Q: What does r2SCAN give for an O atom (bonded to 1 Ga and 3 Zn; 2.88 Å from the defect) at interstitial H (charge -1; as H on metal; nearest metals Zn at 1.6 Å, Zn at 1.7 Å, Ga at 2.5 Å, Zn at 2.9 Å and Zn at 2.9 Å) in a-Ga-Zn-O (cation ratio Ga:Zn = 1:2) (remark: such values missed their lab check; a learned potential made the glass; usually not the lowest form at this charge; includes a lasting rearrangement of the glass)?
A: The NQCC C_Q for ¹⁷O is -2.75 MHz and the quadrupolar asymmetry parameter ηQ is 0.77.

Q: What does r2SCAN give for an O atom (bonded to 4 In; 2.23 Å from the defect) at interstitial H (charge -1; as H on metal; nearest metals Ga at 1.5 Å, In at 2.0 Å, In at 2.8 Å, Ga at 3.1 Å and In at 3.5 Å) in a-In-Ga-O (cation ratio In:Ga = 1:1) (remark: such values missed their lab check; a learned potential made the glass; usually not the lowest form at this charge)?
A: The NQCC C_Q for ¹⁷O is 2.03 MHz and the quadrupolar asymmetry parameter ηQ is 0.81.

Task: estimate the r2SCAN with semicore states result for an O atom (bonded to 4 In at 2.10 to 2.36 Å) in a-In-Ga-O (cation ratio In:Ga = 3:1) (undefected host, quenched structure no. 7) (remark: such values missed their lab check; a learned potential made the glass).
Answer: NQCC C_Q for ¹⁷O -2.73 MHz

Q: What does r2SCAN give for an O atom (bonded to 2 Ga and 1 Zn; 3.72 Å from the defect) at an O vacancy holding two H (charge 0; as two H on metals; the missing O was bonded to 2 Ga and 1 Zn; nearest metals Ga at 1.7 Å, Ga at 1.9 Å, Zn at 2.0 Å, Zn at 3.0 Å and Ga at 3.1 Å) in a-Ga-Zn-O (cation ratio Ga:Zn = 2:1) (remark: such values missed their lab check; a learned potential made the glass)?
A: The NQCC C_Q for ¹⁷O is 5.76 MHz and the quadrupolar asymmetry parameter ηQ is 0.41.

Q: What does HSE06 on r2SCAN geometries give for an O atom (bonded to 1 In and 2 Ga; 3.18 Å from the defect) at interstitial H (charge +1; as a hydroxyl; nearest metals Ga at 2.5 Å, Ga at 2.6 Å, Ga at 2.6 Å, Ga at 3.1 Å and Ga at 3.2 Å) in In-Ga-Zn oxide (amorphous, 1:4:1 metal atomic ratio) (remark: such values missed their lab check; a learned potential made the glass)?
A: The NQCC C_Q for ¹⁷O is 4.35 MHz.

Q: What does r2SCAN give for an O atom (bonded to 3 Ga; 3.49 Å from the defect) (the lower in coupling of 2 such) at interstitial H (charge -1; as H on metal; nearest metals Ga at 1.7 Å, Ga at 1.9 Å, Ga at 2.8 Å, Ga at 3.2 Å and Ga at 3.3 Å) in Ga₂O₃ in the amorphous state (remark: such values missed their lab check; a learned potential made the glass; usually not the lowest form at this charge)?
A: The NQCC C_Q for ¹⁷O is 4.00 MHz and the quadrupolar asymmetry parameter ηQ is 0.61.

Q: What does LAK on r2SCAN geometries give for an O atom (bonded to 2 Ga and 1 Zn at 1.81 to 2.00 Å) (the higher in coupling of 2 such) in a-Ga-Zn-O (cation ratio Ga:Zn = 5:1) (undefected host, quenched structure no. 8) (remark: such values missed their lab check; a learned potential made the glass)?
A: The NQCC C_Q for ¹⁷O is 5.72 MHz.

Task: estimate the HSE06 on r2SCAN geometries result for an O atom (bonded to 3 In and 1 Zn; 2.80 Å from the defect) at an O vacancy holding one H (charge +1; as H on metal; the missing O was bonded to 2 In and 2 Zn; nearest metals Zn at 1.8 Å, Zn at 2.0 Å, In at 2.1 Å, In at 3.0 Å and In at 3.7 Å) in a-In-Zn-O (cation ratio In:Zn = 2:1) (remark: such values missed their lab check; a learned potential made the glass; includes a lasting rearrangement of the glass; the sign means little, as η is near 1).
Answer: NQCC C_Q for ¹⁷O 2.92 MHz

Q: What does HSE06 on r2SCAN geometries give for an O atom (bonded to 1 In, 1 Ga and 2 Zn; 3.76 Å from the defect) at interstitial H (charge -1; as a hydroxyl; nearest metals In at 2.5 Å, In at 2.6 Å, Zn at 2.6 Å, Zn at 2.7 Å and Zn at 2.7 Å) in amorphous In-Ga-Zn oxide (In:Ga:Zn = 3:1:2) (remark: such values missed their lab check; a learned potential made the glass; metals trap two of the electrons, and in HSE06 such forms are almost never as stable as charge +1; includes a lasting rearrangement of the glass)?
A: The NQCC C_Q for ¹⁷O is -4.13 MHz.

Task: estimate the HSE06 on r2SCAN geometries result for an O atom (neighbours Ga at 1.82 Å (which has 4 O), Zn at 1.91 Å (4 O), Zn at 1.94 Å (4 O); 2.64 Å from the defect) at interstitial H (charge -1; as H on metal; nearest metals Zn at 1.6 Å, Ga at 1.9 Å, Ga at 2.7 Å, Zn at 2.7 Å and Zn at 3.6 Å) in In-Ga-Zn oxide (amorphous, 1:3:2 metal atomic ratio) (remark: such values missed their lab check; a learned potential made the glass; usually not the lowest form at this charge).
Answer: NQCC C_Q for ¹⁷O 5.23 MHz and quadrupolar asymmetry parameter ηQ 0.81

Q: What does r2SCAN give for an O atom (bonded to 3 In and 1 Zn; 3.78 Å from the defect) at an O vacancy holding one H (charge -1; as H on metal; the missing O was bonded to 3 In and 1 Zn; nearest metals In at 2.2 Å, In at 2.2 Å, Zn at 2.3 Å, In at 2.3 Å and In at 3.1 Å) in a-In-Zn-O (cation ratio In:Zn = 1:2) (remark: such values missed their lab check; a learned potential made the glass; it may ionize in a larger cell; metals trap two of the electrons, and in HSE06 such forms are almost never as stable as charge +1)?
A: The NQCC C_Q for ¹⁷O is 3.40 MHz and the quadrupolar asymmetry parameter ηQ is 0.29.

Task: estimate the r2SCAN result for an O atom (bonded to 3 In and 1 Zn; 3.99 Å from the defect) at an O vacancy holding one H (charge +1; as H on metal; the missing O was bonded to 4 In; nearest metals In at 2.1 Å, In at 2.3 Å, In at 2.3 Å, In at 2.5 Å and In at 3.1 Å) in In-Ga-Zn oxide (amorphous, 3:1:1 metal atomic ratio) (remark: such values missed their lab check; a learned potential made the glass).
Answer: NQCC C_Q for ¹⁷O 2.29 MHz and quadrupolar asymmetry parameter ηQ 0.59

Q: What does HSE06 on r2SCAN geometries give for an O atom (bonded to 1 Ga and 3 Zn; 2.72 Å from the defect) at an O vacancy holding one H (charge +1; as H on metal; the missing O was bonded to 1 Ga and 2 Zn; nearest metals Zn at 1.7 Å, Zn at 1.9 Å, Ga at 2.4 Å, Zn at 2.8 Å and Zn at 2.8 Å) in a-Ga-Zn-O (cation ratio Ga:Zn = 1:5) (remark: such values missed their lab check; a learned potential made the glass)?
A: The NQCC C_Q for ¹⁷O is -2.75 MHz.

Q: What does r2SCAN give for an O atom (bonded to 1 In, 1 Ga and 1 Zn; 3.98 Å from the defect) at an O vacancy holding one H (charge -1; as H on metal; the missing O was bonded to 1 In and 2 Zn; nearest metals Zn at 1.2 Å, In at 1.8 Å, Zn at 2.0 Å, Zn at 3.2 Å and Zn at 3.3 Å) in In-Ga-Zn oxide (amorphous, 2:1:3 metal atomic ratio) (remark: such values missed their lab check; a learned potential made the glass; it may ionize in a larger cell; metals trap two of the electrons, and in HSE06 such forms are almost never as stable as charge +1)?
A: The NQCC C_Q for ¹⁷O is 5.14 MHz and the quadrupolar asymmetry parameter ηQ is 0.47.

Task: estimate the r2SCAN result for an O atom (bonded to 3 In and 1 Zn; 2.88 Å from the defect) at an O vacancy holding two H (charge +2; as one H on metal and a hydroxyl; the missing O was bonded to 2 In, 1 Ga and 1 Zn; nearest metals Zn at 1.8 Å, Ga at 1.9 Å, In at 2.8 Å, In at 2.8 Å and In at 3.2 Å) in amorphous In-Ga-Zn oxide (In:Ga:Zn = 3:2:1) (remark: such values missed their lab check; a learned potential made the glass; the sign means little, as η is near 1).
Answer: NQCC C_Q for ¹⁷O 1.90 MHz and quadrupolar asymmetry parameter ηQ 0.90

Q: What does r2SCAN give for an O atom (bonded to 1 In and 2 Ga; 3.23 Å from the defect) at interstitial H (charge -1; as a hydroxyl; nearest metals Ga at 2.3 Å, Ga at 2.3 Å, Zn at 2.8 Å, Zn at 3.0 Å and In at 3.0 Å) in In-Ga-Zn oxide (amorphous, 1:2:1 metal atomic ratio) (remark: such values missed their lab check; a learned potential made the glass; metals trap two of the electrons, and in HSE06 such forms are almost never as stable as charge +1; includes a lasting rearrangement of the glass)?
A: The NQCC C_Q for ¹⁷O is 4.52 MHz and the quadrupolar asymmetry parameter ηQ is 0.78.

Q: What does HSE06 on r2SCAN geometries give for an O atom (bonded to 2 Ga and 2 Zn; 2.77 Å from the defect) at an O vacancy with one H 4.0 Å away (charge -1; as H on metal; the missing O was bonded to 2 Ga and 2 Zn; the metals nearest to the vacant site are Ga at 1.3 Å, Zn at 1.8 Å, Zn at 2.1 Å, Zn at 3.2 Å and Zn at 3.4 Å) in a-Ga-Zn-O (cation ratio Ga:Zn = 1:1) (remark: such values missed their lab check; a learned potential made the glass; metals trap two of the electrons)?
A: The NQCC C_Q for ¹⁷O is -3.25 MHz.

Task: estimate the LAK on r2SCAN geometries result for an O atom (bonded to 4 Zn; 3.17 Å from the defect) at an O vacancy holding one H (charge +1; as H on metal; the missing O was bonded to 1 In and 3 Zn; nearest metals Zn at 1.8 Å, In at 2.1 Å, Zn at 2.5 Å, Zn at 2.6 Å and Zn at 2.9 Å) in a-In-Zn-O (cation ratio In:Zn = 1:3) (remark: such values missed their lab check; a learned potential made the glass).
Answer: NQCC C_Q for ¹⁷O -1.93 MHz

Q: What does LAK on r2SCAN geometries give for an O atom (bonded to 3 Ga; 3.45 Å from the defect) at an O vacancy holding one H (charge -1; as H on metal; the missing O was bonded to 3 Ga; nearest metals Ga at 1.7 Å, Ga at 1.8 Å, Ga at 2.2 Å, In at 3.2 Å and Ga at 3.4 Å) in a-In-Ga-O (cation ratio In:Ga = 1:5) (remark: such values missed their lab check; a learned potential made the glass; metals trap two of the electrons, and in HSE06 such forms are almost never as stable as charge +1)?
A: The NQCC C_Q for ¹⁷O is 5.63 MHz.

Task: estimate the r2SCAN result for an O atom (bonded to 3 In; 3.66 Å from the defect) at interstitial H (charge -1; as H on metal; nearest metals In at 1.8 Å, Ga at 2.3 Å, In at 2.9 Å, In at 2.9 Å and In at 3.7 Å) in In-Ga-Zn oxide (amorphous, 10:1:1 metal atomic ratio) (remark: such values missed their lab check; a learned potential made the glass; usually not the lowest form at this charge).
Answer: NQCC C_Q for ¹⁷O 4.89 MHz and quadrupolar asymmetry parameter ηQ 0.36

Task: estimate the r2SCAN with semicore states result for an O atom (bonded to 3 In and 1 Ga at 2.07 to 2.13 Å) in In-Ga-Zn oxide (amorphous, 2:3:1 metal atomic ratio) (undefected host, quenched structure no. 6) (remark: such values missed their lab check; a learned potential made the glass).
Answer: NQCC C_Q for ¹⁷O -2.37 MHz

Task: estimate the HSE06 on r2SCAN geometries result for an O atom (bonded to 4 In; 3.34 Å from the defect) at an O vacancy (charge 0; the missing O was bonded to 4 In; nearest metals In at 1.8 Å, In at 2.1 Å, In at 2.3 Å, In at 2.7 Å and Ga at 3.7 Å) in a-In-Ga-O (cation ratio In:Ga = 2:1) (remark: such values missed their lab check; a learned potential made the glass).
Answer: NQCC C_Q for ¹⁷O 2.32 MHz

Task: estimate the r2SCAN result for an O atom (of a hydroxyl; neighbours In at 2.10 Å (which has 5 O), In at 2.23 Å (6 O); H at 0.969 Å; 0.97 Å from the defect) at interstitial H (charge -1; as a hydroxyl; nearest metals In at 2.5 Å, In at 2.6 Å, In at 2.6 Å, Ga at 2.7 Å and Zn at 3.0 Å) in In-Ga-Zn oxide (amorphous, 5:1:3 metal atomic ratio) (remark: such values missed their lab check; a learned potential made the glass; it may ionize in a larger cell; metals trap two of the electrons, and in HSE06 such forms are almost never as stable as charge +1).
Answer: NQCC C_Q for ¹⁷O -6.27 MHz and quadrupolar asymmetry parameter ηQ 0.10

Q: What does HSE06 on r2SCAN geometries give for an O atom (bonded to 4 Zn; 2.93 Å from the defect) at an O vacancy holding two H (charge 0; as two H on metals; the missing O was bonded to 2 In and 2 Zn; nearest metals Zn at 1.9 Å, In at 2.2 Å, In at 2.5 Å, Zn at 2.7 Å and Zn at 3.6 Å) in a-In-Zn-O (cation ratio In:Zn = 1:5) (remark: such values missed their lab check; a learned potential made the glass)?
A: The NQCC C_Q for ¹⁷O is -1.76 MHz.